Calculated properties

DFT (r2SCAN) gives Hf2Pt9Au [P4/mmm] a ρλ along the worst axis of 18.3 ×10⁻¹⁶ Ω m².